Al4Rh3 in R-3m, (0001) surface, 20.2 Å film by WC (remark: doubtful: it includes the strain energy of another functional's geometry) => surface energy 1.62 J/m²
GaInZn2Sr in Imm2, (100) surface, 8.7 Å film by MACE-MPA-0 (machine-learned potential) => surface energy 0.71 J/m²
PdSr2 in I4/mcm, (101) surface, 10.1 Å film by r²SCAN => surface energy 0.49 J/m²
Al2HfSc4 in R-3m, (11-20) surface, 9.6 Å film by HISS (remark: doubtful: it includes the strain energy of another functional's geometry) => surface energy 1.35 J/m²
KZrF5 in Immm, (100) surface, 10.4 Å film by r²SCAN => surface energy 0.35 J/m²
Al3Cu7Ag2 in Imm2, (010) surface, 5.5 Å film by EAM (force field) => surface energy 1.50 J/m²
SrTe2 in I4/mcm, (100) surface, 6.9 Å film by GGA-PBEsol => surface energy 0.46 J/m²
CdZn3Te4 in R3m, (11-20) surface, 8.7 Å film by r²SCAN => surface energy 0.27 J/m²
Ti3Se4 in C2/m, (110) surface, 13.3 Å film by HSE (remark: doubtful: it includes the strain energy of another functional's geometry) => surface energy 0.67 J/m²
Mg3S2Se in Immm, (100) surface, 9.3 Å film by WC (remark: doubtful: it includes the strain energy of another functional's geometry) => surface energy 0.97 J/m²
Pt2CoZr in I4/mmm, (100) surface, 5.8 Å film by r²SCAN+rVV10 => surface energy 2.68 J/m²
Zn2ZrGe2 in Cmcm, (110) surface, 11.2 Å film by BLYP (remark: doubtful: it includes the strain energy of another functional's geometry) => surface energy 0.58 J/m²
Y2Co2Zn in Immm, (100) surface, 4.0 Å film by r²SCAN => surface energy 1.33 J/m²
SnSrS3 in R-3, (11-20) surface, 13.6 Å film by GGA-PBEsol => surface energy 0.34 J/m²
RuRh2Co in R-3m, (11-20) surface, 4.0 Å film by MACE-MPA-0 (machine-learned potential) => surface energy 2.40 J/m²
Ga3NbTi4 in I4/mmm, (100) surface, 10.9 Å film by PET-OMAD-S (machine-learned potential) => surface energy 1.79 J/m²
Ga5As3Sb2 in I-4m2, (100) surface, 8.3 Å film by SevenNet-l3i5 (machine-learned potential) => surface energy 0.47 J/m²
GaRh2CaGe in I4mm, (100) surface, 4.2 Å film by r²SCAN => surface energy 1.52 J/m²
Ca4Rh2Zn3 in C2/m, (001) surface, 13.1 Å film by GGA-PBEsol => surface energy 0.59 J/m²
Al3RuTi2 in P6_3/mmc, (10-10) surface, 8.8 Å film by r²SCAN => surface energy 1.67 J/m²
AuNiPd2 in R-3m, (10-10) surface, 7.9 Å film by MACE-MPA-0 (machine-learned potential) => surface energy 1.30 J/m²
Al5Pd4Mn in P4/mmm, (110) surface, 4.3 Å film by HSE (remark: doubtful: it includes the strain energy of another functional's geometry) => surface energy 1.25 J/m²
Hf3Ru2Ni in P4/mmm, (110) surface, 6.8 Å film by HSE (remark: doubtful: it includes the strain energy of another functional's geometry) => surface energy 2.17 J/m²
InPd3 in P6_3/mmc, (0001) surface, 20.4 Å film by r²SCAN+rVV10 => surface energy 1.62 J/m²